First-principles data

PBEsol predicts that the (110) facet of TaAs2 (tantalum arsenide) in C2/m, no. 12 (film 12.5 angstroms in thickness) has a calculated energy gap of 0.00 eV.